Simulation summary

When Ti substituting for Si in hexagonal WSi2 [P6222] (1 in 18) is calculated with optB86b-vdW (remark: doubtful: it includes the strain energy of another functional's geometry), the ΔE_sub is 0.1 eV. When Pb substituting for Ga (site 3 of 5) in Rh3Ga5 [P-1] (1 in 20) is calculated with r2SCAN+SOC (remark: doubtful: it includes the strain energy of another functional's geometry), the ΔE_sub is 2.1 eV. When an Al substitutional on Sn in tetragonal Ba₃Rh₄Sn₄ [I4̄2m] (1 in 12) is calculated with DFT-HSE06 (remark: doubtful: it includes the strain energy of another functional's geometry), the ΔE_sub is 0.3 eV. We ran MACE-MPA-0 (machine-learned potential) on a Ga substitutional on Pb (next to 4 Se and 2 Te) in orthorhombic Pb₃SnSe₃Te [Amm2] (1 in 12) and found that its ΔE_sub is 0.5 eV. When F substituting for N (site 1 of 2) in Mg3N2 [Ia-3] (1 in 16) is calculated with DFT-PBEsol, the ΔE_sub is -1.3 eV. We ran DFT-r2SCAN on a Mo substitutional on Ga in rhombohedral LaGaO₃ [R3̄c] (1 in 8) and found that its ΔE_sub is 1.2 eV. We ran PET-MAD-S 1.6 (machine-learned potential) on a Te substitutional on As in tetragonal BeGeAs₂ [I4̄2d] (1 in 20) and found that its ΔE_sub is 0.6 eV. When a P substitutional on Sb (3-fold site) in monoclinic Sb₂AsSe₂ [C2/m] (1 in 12) is calculated with MACE-MPA-0 (machine-learned potential) (remark: doubtful: it includes the strain energy of another functional's geometry), the ΔE_sub is 0.4 eV.